DFT results

MACE-MPA-0 (machine-learned potential) predicts that NbNiAg (P63/mmc) has a shear modulus (Hill average) of 52.31 GPa, a Young's modulus (Hill average) of 143.1 GPa, an elastic constant C11 of 282.3 GPa, an elastic constant C12 of 159.1 GPa, an elastic constant C13 of 104.3 GPa and an elastic constant C33 of 325.0 GPa.
SevenNet-0 (machine-learned potential) gives monoclinic Ta₂V₄AsP₅ (Cm, No. 8) a volume of 15 Å³ per atom.
r2SCAN predicts that tetragonal Sr₂InO₃Cl (P4/nmm, No. 129) (remark: without LO-TO splitting) has a highest zone-center phonon of 627 cm⁻¹.
HSE06 predicts that orthorhombic AgRuGa (Pmmm, No. 47) has a density of states within about 0.2 eV of the Fermi level of 0.337 states/eV per atom, a shear modulus (Hill average) of 51.48 GPa, a Young's modulus (Hill average) of 135.4 GPa, a Poisson's ratio (Hill average) of 0.315, a longitudinal speed of sound in a polycrystal of 4.736 km/s and a transverse speed of sound in a polycrystal of 2.463 km/s.